Computed values

- zirconium tin sulfide ZrSn3S8, free-standing 2D crystal: DFT-PBE ionization energy 6.55 eV
- PtSSe, free-standing 2D crystal: HSE03 (remark: doubtful) ionization energy 6.86 eV
- GaGe2SbS5, sheet, on the lattice of ScGe2SbS5: DFT-PBEsol (remark: doubtful) ionization energy 5.78 eV
- GeSnSe4, free-standing 2D crystal, in-plane strain: +0.8%, biaxial: DFT-r2SCAN ionization energy 6.21 eV
- tin sulfide SnS2, free-standing 2D crystal: HSEsol ionization energy 6.83 eV
- lithium gallium chloride LiGaCl4, free-standing 2D crystal: DFT-HSE06 ionization energy 8.84 eV
- tungsten molybdenum selenide WMoSe4, free-standing 2D crystal, in-plane strain: -2%, biaxial: DFT-HSE06 ionization energy 5.55 eV
- WTe2, sheet: DFT-PBE ionization energy 4.70 eV
- In2GaSe2S, sheet, +1.5% uniaxial strain along a shortest lattice vector: LAK (remark: doubtful) ionization energy 6.37 eV
- InTeI, free-standing 2D crystal, uniaxial strain of +3% parallel to the shortest primitive vector: HSE06@PBE ionization energy 6.75 eV
- cobalt chloride CoCl2, free-standing 2D crystal, uniaxial strain of +1.5% parallel to the shortest primitive vector: PW91 ionization energy 6.30 eV
- GeSb2SeTe3, free-standing 2D crystal: DFT-HSE06 (remark: doubtful) ionization energy 6.18 eV
- Ga2TeSe, free-standing 2D crystal, uniaxial strain of +1.5% parallel to the shortest primitive vector: DFT-HSE06 (remark: doubtful) ionization energy 6.06 eV
- gallium selenide GaSe, free-standing 2D crystal: DFT-r2SCAN ionization energy 6.07 eV
- In6Se5S, sheet, -1% biaxial strain in its plane: PBE0@PBE (remark: doubtful) ionization energy 6.84 eV
- WSSe, free-standing 2D crystal: HSEsol (remark: doubtful) ionization energy 6.26 eV
- tin bromide SnBr2, free-standing 2D crystal: DFT-r2SCAN ionization energy 6.57 eV
- ZrSeTe, sheet: DFT-r2SCAN ionization energy 5.10 eV
- tungsten molybdenum sulfide W2MoS6, free-standing 2D crystal, uniaxial strain of +1.6% in the sheet plane, transverse to the shortest primitive vector: DFT-PBEsol ionization energy 5.84 eV
- Ge2CrWTe6, sheet: DFT-r2SCAN (remark: doubtful) ionization energy 5.05 eV
- Pb2SSe, free-standing 2D crystal: DFT-PBE (remark: doubtful) ionization energy 4.58 eV
- molybdenum selenide MoSe2, free-standing 2D crystal: SCAN ionization energy 5.55 eV
- AlSbTe3, free-standing 2D crystal: DFT-PBEsol (remark: doubtful) ionization energy 4.52 eV
- GeBi2Te4, free-standing 2D crystal: DFT-PBE (remark: doubtful) ionization energy 5.15 eV
- nickel chloride NiCl2, free-standing 2D crystal: DFT-PBEsol ionization energy 6.33 eV
- cadmium chloride CdCl2, free-standing 2D crystal, ΔL/L_0 = +3% along the in-plane direction orthogonal to a shortest lattice vector, other dimensions clamped: DFT-HSE06 ionization energy 8.85 eV
- InSe, sheet: DFT-PBE ionization energy 5.95 eV
- GeSe, sheet: DFT-PBEsol ionization energy 4.28 eV
- YOBr, free-standing 2D crystal: rev-vdW-DF2 ionization energy 7.37 eV
- HfSTe, free-standing 2D crystal, in-plane strain: +1.2%, biaxial: DFT-r2SCAN (remark: doubtful) ionization energy 5.06 eV
- W2S3Se, free-standing 2D crystal: rSCAN (remark: doubtful) ionization energy 6.02 eV
- CaHCl, free-standing 2D crystal: DFT-PBE ionization energy 6.82 eV